amorphous InGaZnO4 of low density (5.53 g/cm³), Zn atom (bonded to 4 O; 3.21 Å from the defect) at an O vacancy (charge +2; the missing O was bonded to 1 In, 1 Ga and 2 Zn; nearest metals Ga at 2.4 Å, In at 2.5 Å, Zn at 2.5 Å, Zn at 2.8 Å and Ga at 3.2 Å) by LAK on r²SCAN geometries (remark: such values missed their lab check; a learned potential made the glass) -> ⁶⁷Zn quadrupole coupling constant (C_Q) 38.4 MHz